DFT results

Q: What does r²SCAN+U give for RbBaCoF6 (space group #216)?
A: The volume is 15.0 Å³/atom.

Task: estimate the DFT-PBE result for ScCrFeB6 (space group Pmma).
Answer: magnetic moment 0.00 μB/atom

Q: What does DFT-r2SCAN give for CsAgCl2 (space group #205)?
A: The formation energy is -1.39 eV/atom.

Task: estimate the DFT-r2SCAN result for AlGe2TaO6 (space group R3).
Answer: bulk modulus 38 GPa

Q: What does r²SCAN+D4 give for (HPOF2)(PF3) (space group P21/m)?
A: The calculated band gap is 6.43 eV.

Task: estimate the DFT-r2SCAN result for orthorhombic perovskite EuRhO3.
Answer: density 8.48 g/cm³, energy above competing phases -55 meV/atom and cohesive energy 5.33 eV/atom

Q: What does DFT-r2SCAN give for Sc2AsSe (space group #123)?
A: The formation energy is -1.75 eV/atom.

Task: estimate the HSEsol result for Ga2Te3 (space group Cc).
Answer: volume 30.6 Å³/atom

Q: What does DFT-r2SCAN give for Pb(BF4)F (space group #129)?
A: The magnetic moment is 0.00 μB/atom.

Task: estimate the DFT-r2SCAN result for CsC2N3 (space group R3).
Answer: formation energy -0.21 eV/atom

Task: estimate the r²SCAN+U result for K2CrO3 (space group #63).
Answer: volume 17.9 Å³/atom

Q: What does DFT-r2SCAN give for TaWRe (space group Cmmm)?
A: The bulk modulus is 304 GPa.